Calculated properties

The Bi-S pair (BiSi–SSi) in Si (elemental silicon) (charge +1, atom: Si with 1 S at 2.30 Å and 3 Si at 2.34 to 2.37 Å, 2.3 Å from the defect) was studied in PBEsol ΔSCF on r²SCAN geometries (remark: such values missed their lab check; one k-point can split like atoms by about 0.3 eV; the frozen core may make Si's shifts 10 to 20% too large), where its Si 2p core-electron binding energy shift (ΔCEBE) relative to the pristine lattice equals 1.02 eV.
Within r²SCAN ΔSCF on HSE06 geometries, a Si atom (bonded to 1 O at 1.68 Å and 3 Si at 2.33 to 2.58 Å; 1.4 Å from the defect's centre; 0.7 Å into the Si from the interface) at an O vacancy (charge 0; 0.3 Å into the Si from the interface) in a stack of SiO2 on Si(001) (remark: atoms' shifts narrowly missed their lab check; one small model of the interface; the frozen core made Si's shifts 12% too large in test molecules) is found to have a ΔBE (Si 2p, same atom, with defect minus without) of -0.72 eV.
Within HSE06 ΔSCF, a Si atom (bonded to 1 H at 1.79 Å and 3 C at 1.84 to 1.85 Å; bonded to the added H; 5.9 Å into the 4H-SiC from the interface at the Si face (0001) of 4H-SiC) at interstitial H (charge +1; 4.5 Å into the 4H-SiC from the interface at the Si face (0001) of 4H-SiC) in a stack of nitrided SiO2 on the polar faces of 4H-SiC (remark: atoms' shifts narrowly missed their lab check; one small model of the interface; the frozen core made Si's shifts 12% too large in test molecules) is found to have a ΔBE(Si 2p) vs. the interior average of defect-free 4H-SiC of 1.12 eV.